{"compound": "CaZrO3 (perovskite)", "system": "(001) film, -1% epitaxial strain, P21/m structure", "method": "PBEsol", "remark": "not checked against measurements", "strain energy relative to the unstrained cell [meV per formula unit]": 12.3, "average in-plane stress (tensile positive) [GPa]": -3.2}
{"compound": "4H-silicon carbide", "system": "C_{i}–C_{Si} center, 4H structure, net charge -1, Cs-symmetric geometry", "method": "RPBE at r2SCAN's lattice", "length of the defect's shortest C-C bond [angstrom]": 1.435}
{"compound": "the reaction CH2CH2CH2C* → CHCH2CH2C* + H* on Ir(111)", "method": "rev-vdW-DF2", "remark": "not checked against measurements", "ΔE of reaction with adsorbates at infinite separation [eV]": 0.05}
{"compound": "C54 TiSi2", "space_group": "Fddd", "system": "r2SCAN structure, axes a < b < c", "method": "HSE06 + Boltzmann transport with a constant mean free path", "remark": "not checked against measurements", "transverse Lorentz-force magnetoresistance Δρ/ρ (mean over three axes, B × MFP = 100 T nm) [%]": 0.57, "transverse Lorentz-force magnetoresistance Δρ/ρ (mean over three axes, B × MFP = 1000 T nm) [%]": 24, "orbital Δρ/ρ (B ∥ I, three-axis average, Bℓ = 100 T nm) [%]": 0.24, "orbital Δρ/ρ (B ∥ I, three-axis average, Bℓ = 1000 T nm) [%]": 9.5}